| Compound | Space group | Theory | Result |
|---|---|---|---|
| Hf5NiSb3 | P6_3/mcm | r2SCAN | modulus of rigidity 68 GPa; tensile modulus 173 GPa |
| Ti2SiC (10-12) | P6_3/mmc | r2SCAN | WF 3.33 eV |